r²SCAN gives LiCaN in #63 a calculated bandgap of 0.86 eV.

r²SCAN gives LaCo in #166 a total magnetic moment per atom of 0.00 μB/atom.